Simulation summary

gas-phase reaction SiH2Cl2 + (CH3)3CNH2 → SiH2ClNHC(CH3)3 + HCl
functional: ωB97M-V//ωB97X-D3(BJ)
Eckart transmission coefficient for the highest-energy transition state at 100 °C: 1
Eckart transmission coefficient for the highest-energy transition state at 200 °C: 1
Eckart transmission coefficient for the highest-energy transition state at 300 °C: 1
Eckart transmission coefficient for the highest-energy transition state at 400 °C: 1

Rh(acac)(CO)2 adsorbed on Rh(111) precovered with 1.3 acac per nm², 1.57 nm² cell, acac: acetylacetonate
functional: optB88-vdW//rev-vdW-DF2
remark: the same calculation in rev-vdW-DF2 missed its lab check on clean surfaces
surface binding energy of the adsorbate, E_b (negative if bound): -3.30 eV
adsorption energy penalty vs. the clean surface (positive = weaker binding): -0.03 eV